- intermetallic Mg3AuZn8 (R3m): GGA-PBEsol density of states within about 0.4 eV of the Fermi energy 0.251 states/eV per atom, Voigt–Reuss–Hill shear modulus 40.52 GPa, VRH-averaged elastic modulus E 104.9 GPa, elastic modulus C11 147.7 GPa, elastic modulus C12 59.96 GPa, elastic modulus C13 46.62 GPa
- intermetallic ZrPtPdIn (F-43m), neutral palladium vacancy, 32-atom supercell, elemental reference states: HSE06 (remark: doubtful: it includes the strain energy of another functional's geometry) formation energy 1.27 eV
- FeRbS2O8 (P-3), nitrogen-for-oxygen substitution (4-fold site), 1-in-24 replacement: r²SCAN (remark: not the ground state) calculated HOMO-LUMO gap 0.000 eV
- In2GaP2As (Cm): r²SCAN volume 24.6 Å³ per atom